Computed values

TaCrN2 (tantalum chromium nitride) (P3m1), no spin
functional: GGA-PBEsol
average DOS within approximately ±0.4 eV of the Fermi level: 0.635 states/eV per atom
energy difference ΔE relative to the ferromagnetically initialised solution: -17.83 meV per Cr atom